Task: estimate the r²SCAN+rVV10 with HSE06 band edges result for a Cu self-interstitial in příbramite (CuSbSe2) [Pnma, orthorhombic] (under the most favorable growth conditions for the defect) (remark: further charges may be stable).
Answer: E_form at the VBM (q = +1) 0.19 eV and E_form at the VBM (q = -1) 2.42 eV

Q: What does r²SCAN with HSE06 band edges give for a N dopant on an O site in wakefieldite (VYO4) (under the most favorable growth conditions for the defect) (remark: further charges may be stable)?
A: The E_form at the VBM (q = +3) is -1.22 eV, the E_form at the VBM (q = +2) is -0.52 eV, the E_form at the VBM (q = +1) is 1.29 eV, the E_form at the VBM (q = 0) is 2.92 eV and the E_form at the VBM (q = -1) is 5.19 eV.